First-principles data

Calculations on Ti5Cr7 (P-3m1) with r²SCAN yield a mean atoms-in-molecules (AIM) basin volume for Ti of 11.2 Å³ and a mean atoms-in-molecules (AIM) basin volume for Cr of 15.7 Å³.

Calculations on Li6H4O (Cmcm) with r²SCAN yield a mean atoms-in-molecules (AIM) basin volume for Li of 3.3 Å³, a mean atoms-in-molecules (AIM) basin volume for O of 18.6 Å³ and a mean atoms-in-molecules (AIM) basin volume for H of 13.0 Å³.